With r²SCAN, we obtain for Heusler AlCrFe₂ a Drude plasma energy ħΩ_p of 3.45 eV, a √⟨v_F²⟩ of 3.17 ×10⁵ m/s and a λ × ρ0 of 14.4 ×10⁻¹⁶ Ω m².

Calculations on Hf2ZrFeCu2Al3 (Amm2) with r²SCAN yield a Drude plasma energy ħΩ_p of 1.86 eV, a √⟨v_F²⟩ of 1.73 ×10⁵ m/s, a λ × ρ0 of 26.9 ×10⁻¹⁶ Ω m², an ωp,min of 1.77 eV, a largest principal plasma frequency of 1.92 eV and a product of resistivity and electron mean free path along the most favourable axis of 24.2 ×10⁻¹⁶ Ω m².